First-principles data

crystal  system  theory  remark  result
clean monoclinic HfO₂(-111)  ordered monolayer of the thiol C6HF5S (R-SH → RS* + H*, R = pentafluorophenyl, H* on a surface anion)  optB88-vdW on rev-vdW-DF2 geometries  not checked against measurements; a small difference, which magnifies errors; at one density or more, protons moved, so the layer isn't quite the equation's product  reaction energy ΔEr per molecule inserted into the monolayer (from 2.29 to 3.44 molecules/nm², negative if downhill) -1.1 eV
clean rutile TiO₂(110)  ordered monolayer of the thiol C11H25NS (R-SH → RS* + H*, R = 11-aminoundecyl, H* on a surface anion)  rev-vdW-DF2  not checked against measurements; sensitive to the slab's thickness; a small difference, which magnifies errors; at one density or more, protons moved, so the layer isn't quite the equation's product  reaction energy ΔEr per molecule inserted into the monolayer (from 2.61 to 3.49 molecules/nm², negative if downhill) -1.6 eV